Simulation summary

harmonic transition-state theory on r2SCAN+rVV10//rev-vdW-DF2 run on the reaction MoOCl* → MoCl* + O* on Si-terminated Mo3Si(110) (remark: the same calculation in rev-vdW-DF2 missed its lab check on barriers; no saddle was found on the path) finished: log10 of the forward rate constant in s⁻¹ (200 °C) = 3.1, log10 of the forward rate constant in s⁻¹ (300 °C) = 5.0, log10 of the forward rate constant in s⁻¹ (400 °C) = 6.3, log10 of the backward rate constant in s⁻¹ (300 °C, per site at unit coverages) = 8.4